First-principles data

Compound & Case & Theory & Wiberg index of the scissile Ge–O bond to the leaving group & q_IAO(central Ge) [e] & IAO partial charge of the leaving oxygen atom [e] \\
\hline
second intermediate in the aqueous cleavage of the Ge-O bond of Ge(OH)2F-OGe(OH)3 (a cluster model of GeO2) by HF with H3O⁺ & 3 further explicit waters, etchant at 1 mol/L, its parts already together, associative path; at this point: adduct & ωB97M-V/SMD//B3LYP-D4 & 0.43 & 1.85 & -0.80 \\
3rd TS for Ge-O cleavage with HF2⁻(aq) as the etching species and the Ge(OH)2F-OGe(OH)3 cluster standing in for GeO2 & 3 further explicit waters, etchant at 1 mol/L, associative path; at this point: H transfer & ωB97M-V/SMD//B3LYP-D4 & 0.45 & 1.78 & -0.85 \\